Calculated properties

(2×1)-reconstructed Si(100) surface with each dimer atom capped by one Cl, surface Si atom (bonded to 3 Si, and to C of the adsorbate; 1.9 Å below the adsorbate-free surface's top heavy atom) beside reacted InMe3 (split into C2H6ClIn (with Cl from the slab, with no bond to the surface) and CH3 (on Si)), θ = 0.85 nm⁻² / r2SCAN+rVV10 (remark: other products may be lower) / shortest Si-Si bond distance 2.36 angstrom / upper end of the Si–Si bond-length range 2.41 angstrom / Si–C(ads) bond length 1.88 angstrom
gaseous GaCl(NMe2)2 / PBE0-D3(BJ) / distance from the central Ga to the ligand Cl atom 2.145 angstrom / distance from the central Ga to the ligand N atom 1.799 angstrom / q(Ga) of the central atom, IAO 0.90 e / Bader charge of the central Ga atom 1.64 e
amorphous In-Ga-Zn oxide (In:Ga:Zn = 3:1:1), O atom (bonded to 3 In; 3.05 Å from the defect) at interstitial H (charge -1; as H on metal; nearest metals In at 1.9 Å, In at 2.0 Å, In at 2.7 Å, Zn at 2.9 Å and In at 3.2 Å) / HSE06 on r2SCAN geometries (remark: such values missed their lab check; a learned potential made the glass; usually not the lowest form at this charge; includes a lasting rearrangement of the glass) / ¹⁷O QCC (C_Q) 5.79 MHz
amorphous SiO2 with 4.1×10¹⁴ OH/cm², reaction O-H* + Si(nPr)(OMe)3 → O-Si(nPr)(OMe)2* + MeOH (Si(nPr)(OMe)3 = trimethoxy(propyl)silane), A = 1.45 nm² per cell / optB88-vdW//r2SCAN+rVV10 (remark: r2SCAN+rVV10 missed its lab check on barriers; one patch of a glass that a learned potential made; the slab has a lower form) / activation barrier relative to the adsorbed state 1.45 eV / ΔE‡ relative to the separated reactants -0.26 eV
H3PO4-mediated Si–O bond scission in the SiO2 model cluster Si(OH)3-OSiF3 in water, with 3 extra explicit water molecules and 1 M etchant, via an associative route other than the lowest route identified / PBE0-D3(BJ)/SMD//B3LYP-D4 (remark: this method missed its lab check) / Gibbs free energy of activation ΔG‡ at 25 °C for the greatest climb from the reactants or any previously reached minimum 69.8 kJ/mol
tBuOH adsorbed on β-Si3N4(0001) with 6.0 NH2 and 6.0 NH per nm², molecular adsorption, coverage 0.67 nm⁻² / RPBE-D3//r2SCAN+rVV10 (remark: not checked against measurements) / ΔE_ads (negative means binding) -0.65 eV
β-SiC, V(Si) defect, 3C polytype, charge +1, spin 1/2, about C2v symmetry, nucleus: C with 4 Si at 1.89 to 1.90 Å, 5.43 Å from the atom with the most spin, mean of 4 alike / r2SCAN on HSE06 geometries (remark: a lower, rearranged state exists; the state is in doubt; may be spin-contaminated; in a test radical the isotropic part was over 25% off the all-electron value) / A_iso(¹³C) -11.8 MHz / anisotropic ¹³C HFC A_aniso (A∥ = A_iso + 2A_aniso) -2.05 MHz
rhombohedral CaSi2 (space group R-3m, No. 166), Ca_Si-V_Si pair / GGA-PBEsol (remark: the same calculation in r2SCAN missed its lab check on diffusion in compounds; a lower path may exist) / activation energy for migration within the ab plane 2.37 eV / sum of defect formation energy and basal-plane migration barrier, stoichiometric crystal at 300 °C 5.42 eV
reaction Ru(chd)(CO)2* → Ru(chd)(CO)* + CO* on Ru/Si-terminated CsCl-type RuSi(110), chd: 1,3-cyclohexadiene / r2SCAN+rVV10//rev-vdW-DF2 (remark: this method puts whole depositions too far uphill) / ΔE_rxn (species adsorbed separately) -0.45 eV
pristine m-HfO2(-111), ordered monolayer of the carboxylic acid C19H38O2 (R-COOH → RCOO* + H*, R = octadecyl, H* on a surface anion), molecular coverage 4.58 nm⁻², 2 per periodic cell / optB88-vdW on rev-vdW-DF2 geometries (remark: not checked against measurements) / SAM formation energy per molecule vs the unfunctionalized surface and gas-phase precursor (negative if exothermic) -4.23 eV
In-Ga-Zn oxide (amorphous, 10:1:1 metal atomic ratio), Zn atom (bonded to 5 O at 2.00 to 2.34 Å), no defects, quench #3 / LAK on r2SCAN geometries (remark: such values missed their lab check; a learned potential made the glass) / QCC C_Q for Zn-67 -8.4 MHz
thermal ALD of CoSi2 on Si-terminated CoSi2(111) from Co(tmeda)Cl2, then SiH4, doses: 10 Pa for 2 s then 100 Pa for 10 s, with 5 s purges, tmeda: tetramethylethylenediamine / a mean-field microkinetic model on optB88-vdW//rev-vdW-DF2 (worse than guessing on published processes) (remark: this model missed its lab check; growth from the precursor alone may be false; the precursor already loosens a ligand as it lands; the model has no sink for the precursor's carbon, so any that stays limits growth; some by-products' volatility is assumed; saturation is unsure, as dense layers rebuild the surface; self-limited growth; the amount may depend on the film's assumed reach) / net Co loading per cycle at T = 200 °C 12 atoms/nm² / net Si loading per cycle at T = 200 °C 23 atoms/nm² / net Co loading per cycle at T = 300 °C 15 atoms/nm² / net Si loading per cycle at T = 300 °C 29 atoms/nm² / net Co loading per cycle at T = 400 °C 20 atoms/nm² / net Si loading per cycle at T = 400 °C 41 atoms/nm²